Computed values

RuPt6Zn (space group P4/mmm) by r2SCAN meta-GGA => absolute value of the nuclear quadrupole coupling constant of zinc 0.332 MHz, highest nuclear quadrupole resonance frequency of zinc 0.100 MHz
TlBi3O4Br2 (space group Amm2) by r2SCAN meta-GGA => CBM effective mass 0.37 m_0
Ca2MnGaO5 (space group Ima2) by r2SCAN+U => Ca 3d partial density of states at the Fermi level per eV per Ca atom 0.002, Mn 3d partial density of states at the Fermi level per eV per Mn atom 0.26, Ga 4s partial density of states at the Fermi level per eV per Ga atom 0.001, Ga 4p partial density of states at the Fermi level per eV per Ga atom 0.004, O 2p partial density of states at the Fermi level per eV per O atom 0.053
YTaCo (space group P4/nmm) by r2SCAN meta-GGA => average interband contribution to Im(ε) in the 800–2500 nm range 17